When AcNaTe2 (P63/mmc) is calculated with DD-PBE0, the calculated electronic band gap is 2.45 eV.

When ilmenite-type zinc metatitanate (uniaxially strained by +2.25% along [0001], zero transverse strain) is calculated with MS-B86bl, the calculated electronic band gap is 3.28 eV. In the lab, unstrained ZnTiO3 (R-3) shows a band gap of 3.1 eV.

When As3In4N (R3m) (-1.6% (0001) biaxial strain) is calculated with hybrid DFT (HSE06), the calculated electronic band gap is 0.00 eV.

When InSbTe3 (P21/m) is calculated with hybrid DFT (HSE06), the calculated electronic band gap is 0.67 eV.

When Ca2Cl2Te (P-3m1) (constrained to the Sr2TeCl2 lattice) is calculated with hybrid DFT (HSE06), the calculated electronic band gap is 3.66 eV.

When Ga2HfSb2Ti (Imma) is calculated with DFT (r2SCAN), the calculated electronic band gap is 0.00 eV.

We ran DFT (PBEsol) on NbPtTl (F-43m) and found that its calculated electronic band gap is 0.70 eV.

When Ag6Ca3In2Sr (R3m) is calculated with optB88-vdW, the calculated electronic band gap is 0.00 eV.

We ran SCAN0 on Al5B2P2Sb5 (R3m) and found that its calculated electronic band gap is 0.49 eV.

When CaCd2Ag2 (I4/mmm) (on the lattice of CaAu2Ag2) is calculated with hybrid DFT (HSE06), the calculated electronic band gap is 0.00 eV.

When Fe5W (P-62m) (constrained to the WNi5 lattice) is calculated with hybrid DFT (HSE06), the calculated electronic band gap is 0.00 eV.

We ran LAK on ordered InAs0.25Sb0.75 (P3m1) and found that its calculated electronic band gap is 0.00 eV.